DFT results

Formula & System & Functional & Remark & Length of the new Sn-O bond in the product [Å] & Length of the new N-Si bond in the product [Å] \\
\hline
bare α-quartz SiO2(0001), closed by siloxane bridges & reaction Sn(NMe2)4 → Sn(NMe2)3* + NMe2* (dissociative adsorption), 1.44 nm² supercell & r2SCAN+rVV10 & another bond may react more easily; may be largely strain & 2.00 & 1.70 \\